First-principles data

zinc blende boron arsenide, boron-site phosphorus (P_B), q = +2, without phonon-carrier scattering / PBEsol (partly with r2SCAN force constants) + T-matrix and Boltzmann transport (remark: the same calculation in r2SCAN missed its lab check on dopants that give free carriers; from a small supercell, whose images affect the defect strongly) / threshold defect concentration (lowering the lattice thermal conductivity at 300 K by 10%): 1.3e+18 cm⁻³ / threshold defect concentration (lowering the lattice thermal conductivity at 300 K by 50%): 1.6e+19 cm⁻³
SrCp2 adsorbed on α-cristobalite SiO2(101) with 4.9 single silanols per nm², associative (non-dissociative) adsorption at 0.61 nm⁻² / r2SCAN+rVV10 (remark: this method missed its lab check) / adsorption energy (negative if bound): -1.70 eV